Simulation summary

formula, space group, system, theory, remark, result
HfWSi, P-62m, -, optPBE-vdW, -, calculated E_gap 0.00 eV
In2AlP2As, P3m1, -, HSEsol, -, energy at which optical absorption first reaches 10 per micrometre 2.668 eV; spectral reflectance at 589 nm 29.76 %; index of refraction n for 589 nm light 3.394; Im(ñ) at 589 nm 0.142; index of refraction n for 193 nm light 1.601; Im(ñ) at 193 nm 2.696
CrMo3C2N2, P3m1, -, DFT (r2SCAN), -, volume per atom 9.7 Å3/atom
Cd2TaN3, C2/m, -, DFT (PBEsol), doubtful, electron effective mass 0.65 m0
FeB-type HfSi, -, -, WC, -, average DOS within approximately ±0.2 eV of the Fermi level 0.231 states/eV per atom
ReFe4Co4Ni, P4mm, -, SevenNet-l3i5 (machine-learned potential), doubtful: it relaxed to a cell whose proportions differ from the given one's by over 8%, lowest Γ-point phonon frequency excluding acoustic modes (imaginary reported as negative) 24.97 1/cm
CeFe2Al3, P6/mmm, -, DFT (r2SCAN), not the ground state; doubtful, average DOS within approximately ±0.2 eV of the Fermi level 1.358 states/eV per atom; DOS spin polarization near EF -71.18 %; maximum spin magnetic moment on a single atom 2.644 μB
LaGaB2O6, R-3, on the lattice of YGaB2O6, DFT (r2SCAN), -, modulus of rigidity (Hill average) 59.15 GPa; isotropic Young's modulus in the Voigt–Reuss–Hill (VRH) scheme 162.7 GPa; C11 401.9 GPa; C12 199.0 GPa; C13 171.8 GPa
LiLuRhSb, F-43m, lattice parameters set to LiScRhSb values, DFT (LDA), -, hole effective mass (harmonic mean over directions) 0.295 m0
half-Heusler TiCoAs, F-43m, -, DFT (PBEsol), -, ε(0) 29.1
CuAgSbO3, Pc, -, hybrid DFT (HSE06), -, calculated E_gap 2.54 eV
NaLiV2Se3S, C2/m, "+3% (001) biaxial strain, out-of-plane dimension fixed", DFT (PBEsol), doubtful: the gap is so narrow that the bands may be inverted, hole effective mass (harmonic mean over directions) 1.219 m0
LuGa3C3, Cc, -, DFT (PBEsol), -, ΔEf 0.29 eV per atom
Hf5IrGa2, I4/mmm, -, DFT (PBEsol), -, volume per atom 18.2 Å3/atom
C7F5N, Pc, -, PET-MAD-S 1.6+D3(BJ) (machine-learned potential), -, ΔEf -0.54 eV per atom
UAuCu4, F-43m, uniaxially strained by +0.8% along [001], hybrid DFT (HSE06), not the ground state, average DOS within approximately ±0.2 eV of the Fermi level 0.508 states/eV per atom; DOS spin polarization near EF 9.26 %; maximum spin magnetic moment on a single atom 1.922 μB
NiAs-type IrSn, -, -, LDA (VWN), -, average DOS within approximately ±0.2 eV of the Fermi level 0.392 states/eV per atom; average vF 7.753 10⁵ m/s
Co2PdSi2, P4/mbm, under biaxial strain of -1.2% in the (100) plane, DFT (PBEsol), -, average DOS within approximately ±0.2 eV of the Fermi level 0.529 states/eV per atom; strain energy per atom 4.149 meV atom⁻¹; mean in-plane stress (negative in compression) -4.953 GPa
Ge5Si5C2, Cm, -, MS-PBEl, -, average DOS within approximately ±0.4 eV of the Fermi level 0.105 states/eV per atom
MnCrF6, R-3, -, hybrid DFT (HSE06), -, maximum spin magnetic moment on a single atom 3.769 μB
MoIr2Co, Cmcm, -, vdW-DF3-opt2, -, average DOS within approximately ±0.2 eV of the Fermi level 0.864 states/eV per atom
Zr3Ti3CoSeS, P-6, -, DFT (LDA), -, average DOS within approximately ±0.2 eV of the Fermi level 0.748 states/eV per atom
LiBi, Pm-3m, -, TPSS, -, volume per atom 23.0 Å3/atom
ZrTaCSn, P3m1, -, DFT (PBEsol), -, average DOS within approximately ±0.4 eV of the Fermi level 0.441 states/eV per atom